Calculated properties

Compound & Space group & System & Method & Remark & DOS within ~0.4 eV of EF [states/eV per atom] \\
\hline
copper cobalt sulfide (CuCo2S4) & I41/amd & neutral Cu-on-S antisite defect, supercell of 28 atoms & DFT-PBE & doubtful & 0.434 \\
Al6TiW & P4/mmm & substitutional Sc impurity at the Ti site, 1 out of 4 & DFT (r2SCAN) & - & 0.287 \\
Al3Cu2 & P-3m1 & substitutional Sn impurity at the Al site (11-fold site), doped with 5.56% tin & r2SCAN+D3(BJ) & - & 0.273 \\
AsCuMg & P4/nmm & substitutional Pt impurity at the Cu site, 1 out of 8 & DFT (LDA) & doubtful & 0.170 \\
YCuAsP & P4/nmm & Pb substituting for As, 25% Pb & DFT-PBEsol & doubtful & 0.255 \\
MoNb2Se8W & Pmm2 & - & r2SCAN+D3(BJ) & - & 0.438 \\
beta-gold monoselenide & C2/m & neutral Se-on-Au antisite defect (2-fold site), supercell of 36 atoms & r2SCAN+D3(BJ) & - & 0.189 \\
BRe2 & I4/mcm & substitutional Fe impurity at the Re site, 1 out of 16 & DFT-PBEsol & - & 0.525 \\
L21 AuCuZn2 & - & - & revPBE & - & 0.238 \\
Bi3La5 & P63/mcm & neutral B interstitial, supercell of 32 atoms & DFT-PBEsol & - & 0.931 \\
Pd2SSe3 & P21 & substitutional Bi impurity at the Se site (site 3 of 3), doped with 8.33% bismuth & RPBE & - & 0.553 \\
HfN3TiZr & P3m1 & substitutional As impurity at the N site (next to 3 Hf and 3 Zr), 1 out of 12 & DFT-PBEsol & - & 0.370 \\